{"formula": "Al-terminated Al3Ta(110) slab with Ag substituted at one Al site 1.1 Å below the surface", "xc": "rev-vdW-DF2", "Ag height above the topmost atoms of the clean surface [Å]": -0.81, "off-site displacement of Ag [Å]": 0.25, "distance from the silver atom to its nearest aluminum neighbor [Å]": 2.64, "distance from the silver atom to its nearest tantalum neighbor [Å]": 2.84, "partial charge on Ag from Bader analysis [e]": -1.17, "maximum host-atom displacement [Å]": 0.09}